Al4InP3As2 (11-20) surface in R3m, 6.0-Å-thick slab by DFT-PBE → conduction band minimum below the vacuum level 4.93 eV
Sb4SSe2Te3 in Cm, two-dimensional (2D) nanosheet, 2L by r²SCAN+D3(BJ) (remark: doubtful) → conduction band minimum below the vacuum level 4.65 eV
Al2CTe, (11-20) film, about 7 Å thick (on the ordered crystal's own axes), with S for the outermost Te by DFT-HSE06 → conduction band minimum below the vacuum level 3.78 eV
Mo4SeS5Te2, sheet by LAK (remark: doubtful) → conduction band minimum below the vacuum level 4.07 eV
monoclinic ZrO2 in P21/c, (001) surface, 5.2 Å film by HSE06@PBE → conduction band minimum below the vacuum level 2.46 eV [measured: ZrO2 (phase not stated): electron affinity 2.07 eV]
InAlSbAs in P3m1, (11-20) surface, 10.9 Å film by vdW-DF-C09 → conduction band minimum below the vacuum level 4.12 eV
chalcopyrite AgGaS2 in I-42d, (110) surface, 5.9 Å film by DFT-PBE → conduction band minimum below the vacuum level 4.23 eV
Si2N2O, (110)-oriented film, roughly 9 Å in thickness, outermost N sites occupied by As by HSE06@PBE → conduction band minimum below the vacuum level 4.44 eV
AlGaCu2O4 (001) surface in Pnnm, 7.3-Å-thick slab by LAK → conduction band minimum below the vacuum level 3.48 eV
alpha-SnO, two-dimensional (2D) nanosheet, 2L by DFT (LDA) → conduction band minimum below the vacuum level 3.78 eV [measured: SnO (P4/nmm): electron affinity 3.8 eV (printed film about 4 nm thick, UPS)]
Al2GaAs3 (100) surface in I-4m2, 6.0-Å-thick slab by PBE+D3(BJ) → conduction band minimum below the vacuum level 4.86 eV
Bi2SbAsSeTe5 in Pm, two-dimensional (2D) nanosheet, 1-layer-thick film by HSE06@PBE → conduction band minimum below the vacuum level 4.27 eV
1T-HfS2, two-dimensional (2D) nanosheet, 1-layer-thick film by PBE+D3(BJ) → conduction band minimum below the vacuum level 5.12 eV
B1 AgCl (001) surface, 11.2-Å-thick slab by DFT-PBE → conduction band minimum below the vacuum level 4.51 eV [measured: AgCl (Fm-3m): electron affinity 3 eV]
Bi3Sb3Se5S4, sheet by DFT-HSE06 → conduction band minimum below the vacuum level 4.93 eV
rhombohedral Bi2Se3 in R-3m, two-dimensional (2D) nanosheet, 2L by HSE06@PBE → conduction band minimum below the vacuum level 4.94 eV
Hg2CdS3 (11-20) surface in P3m1, 6.3-Å-thick slab by DFT-PBE → conduction band minimum below the vacuum level 4.58 eV
zincblende CdS (110) surface, 10.3-Å-thick slab by DFT-PBEsol → conduction band minimum below the vacuum level 4.41 eV [measured: CdS (P63mc): electron affinity 4.5 eV (approximate value)]
MgCd2Te3 in Imm2, (010) surface, 13.7 Å film by PBE+D3 → conduction band minimum below the vacuum level 3.84 eV
SnBiSbSe4 in R3m, sheet, 1 layer by rVV10 (remark: doubtful) → conduction band minimum below the vacuum level 5.13 eV
ordered Zr0.5Ti0.5O2 (010) surface in Pc, 4.9-Å-thick slab by DFT (LDA) → conduction band minimum below the vacuum level 4.67 eV
MgCdZn2O4 in Amm2, (010) surface, 8.0 Å film by HSEsol → conduction band minimum below the vacuum level 5.05 eV
ZnMgCd2Cl8, two-dimensional (2D) nanosheet by DFT-PBE → conduction band minimum below the vacuum level 3.87 eV
ordered Ga0.2Al0.8As (010) surface in Cm, 8.0-Å-thick slab by DFT-PBEsol → conduction band minimum below the vacuum level 4.29 eV